Computed values

r²SCAN predicts that a Zn atom (neighbours O at 1.89, 1.93 and 2.01 Å; H at 1.72 Å; nearest metal Ga at 2.90 Å; 1.72 Å from the defect) at interstitial H (charge -1; as H on metal; nearest metals Zn at 1.7 Å, In at 2.2 Å, In at 2.2 Å, Ga at 2.9 Å and In at 3.3 Å) in low-density a-InGaZnO4 (ρ = 4.75 g/cm³) (remark: such values missed their lab check; a learned potential made the glass; usually not the lowest form at this charge; includes a lasting rearrangement of the glass) has a quadrupole coupling C_Q of ⁶⁷Zn of -18.2 MHz and a field-gradient asymmetry η of 0.49.